DFT results

Formula	Space group	measured	Method	Result
Ga2SbF	R-3m	-	DFT-PBEsol	D(E) averaged from about 0.2 eV below to about 0.2 eV above E_F 0.201 states/eV per atom; average Fermi velocity 8.690 10⁵ m/s
NaAu3Se2	P-3m1	-	DFT-r2SCAN	lowest zone-centre optic mode frequency (negative when imaginary) -43.86 cm-1
WBiBr	P-6m2	-	DFT-PBE	D(E) averaged from about 0.2 eV below to about 0.2 eV above E_F 0.837 states/eV per atom
Heusler MnRh2Ge	Fm-3m	saturation moment per atom = 1.16 μB (L2_1 Heusler)	DFT-PBEsol	net magnetic moment μ 1.1 μB per atom